Computed values

Within PBE+D3(BJ), a sheet of In6Te2Se3S (space group Cm) (2 layers) is found to have a calculated direct gap E$_{g}$,dir of 1.102 eV. Within DFT (LDA), a (10-10)-oriented surface of zirconium nitride (space group P6$_{3}$/mmc) (8.2 Å film) is found to have an electronic DOS in a window of about ±0.2 eV centered on the Fermi energy of 0.371 states/eV per atom. Within WC, Ti$_{3}$HfSi$_{4}$ (space group Pmmm) is found to have a calculated energy band gap of 0.00 eV. Within DFT (LDA), a (001) film of AgCu (about 9 Å thick) is found to have an E$_{vac}$ − E$_{F}$ of 4.64 eV.